How well do first-principles methods describe Ti2Fe (Fd-3m)?

Lattice constant a. Calculations give 11.07 Å with PBEsol. In the lab it is 11.305 Å (cubic) and 11.33 Å.